MnNaP in P4/nmm by GGA-PBEsol → density of states within about 0.4 eV of the Fermi level 0.612 states/eV per atom, spin polarisation near the Fermi level -29.70 %, largest spin moment on one atom 1.447 μB [experimental value: ordered moment = 3.65 μB (PbFCl type, for Mn, extrapolated to 0 K)]
ordered W0.5Mo0.5Si2 in Cmme, neutral Si-site vacancy (next to 1 Mo, 5 Si and 4 W), calculated in a cell of 36 atoms by r²SCAN → density of states within about 0.4 eV of the Fermi level 0.293 states/eV per atom